formula, system, theory, remark, minimum energy thermochemically required for the reaction at 0 K [eV]
reaction FeCl(CO)2(g) + e⁻ → Fe(CO)2⁻(g) + Cl(g), -, CCSD(T)//ωB97X-D3(BJ), not checked against measurements; a ground state's spin is unsure, 3.15
gas-phase dissociative ionization e⁻ + SnMe(NH2)3 → SnMe(NH2)2⁺ + NH2 + 2 e⁻, -, r2SCAN-D4//ωB97X-D3(BJ), not checked against measurements, 9.30
gas-phase dissociative electron attachment e⁻ + Nb(NtBu)H → NbH + NtBu⁻, -, B2GP-PLYP-D3(BJ)//ωB97X-D3(BJ), not checked against measurements, 5.50
electron-attachment-induced cleavage of vapor-phase NiOBr into neutral NiBr and the atomic oxygen anion, -, B2GP-PLYP-D3(BJ)//ωB97X-D3(BJ), not checked against measurements, 1.13
the gas-phase dissociative electron attachment e⁻ + SnMeI3 → SnI3 + CH3⁻, -, CCSD(T)//ωB97X-D3(BJ), not checked against measurements, 2.59
the gas-phase dissociative electron attachment e⁻ + H2NO → NH2 + O⁻, -, r2SCAN-D4//ωB97X-D3(BJ), not checked against measurements, 2.43
the gas-phase dissociative electron attachment e⁻ + SiMe3(tBu) → SiMe3⁻ + tBu, -, ωB97M-V//ωB97X-D3(BJ), not checked against measurements, 2.68
the gas-phase dissociative ionization e⁻ + RuCp(SiH3)(CO)2 → RuCp(CO)2 + SiH3⁺ + 2 e⁻, -, PBE0-D3(BJ)//ωB97X-D3(BJ), not checked against measurements, 11.28
gas-phase ion-pair formation e⁻ + Ni(CO)(N2) → Ni(N2)⁻ (as loosely held pieces) + CO⁺ + e⁻, -, B2GP-PLYP-D3(BJ)//ωB97X-D3(BJ), not checked against measurements; the double hybrid and the other functionals disagree, 17.10
the gas-phase dissociative ionization e⁻ + (SiMeCl2)2 → CH3SiCl2SiCl2 + CH3⁺ + 2 e⁻, "parent molecule: 1,1,2,2-tetrachloro-1,2-dimethyldisilane", ωB97M-V//ωB97X-D3(BJ), not checked against measurements, 13.61
the gas-phase dissociative ionization e⁻ + GaH(OH2) → GaH + H2O⁺ + 2 e⁻, -, r2SCAN-D4//ωB97X-D3(BJ), not checked against measurements, 12.67
Ru(C4H6)⁻ formation through loss of neutral CO in DEA to gaseous Ru(C4H6)(CO), ligand: butadiene, ωB97M-V//ωB97X-D3(BJ), not checked against measurements, 1.82
Bi(OH)⁺ + OH + 2e⁻ channel in electron ionization of gas-phase Bi(OH)2, -, ωB97M-V//ωB97X-D3(BJ), not checked against measurements, 10.51
gas-phase electron-impact dissociative ionization e + CF3I → CF2I⁺ + F + 2e, -, ωB97M-V//ωB97X-D3(BJ), -, 13.19
electron-attachment-induced cleavage of vapor-phase HfOI into neutral HfO and the atomic iodine anion, -, B2GP-PLYP-D3(BJ)//ωB97X-D3(BJ), not checked against measurements, 0.00
gas-phase dissociative electron attachment e⁻ + nBuSH → nPr + CH2SH⁻, parent molecule: 1-butanethiol, CCSD(T)//ωB97X-D3(BJ), not checked against measurements, 2.96